Calculated properties

Crystal, Symmetry, System, Method, Mean distance between the dopant and its 4 nearest neighbours [Å], Relative change in volume per atom [%]
B4N3As, Pmm2, "Ge_{B} (next to 4 N), 25% Ge doping", r2SCAN, 2.303, 49.29
NaCu7O4, C2/m, "Cl_{O} (4-fold site), on 1 of 8 sublattice sites", PBEsol, 2.406, 0.779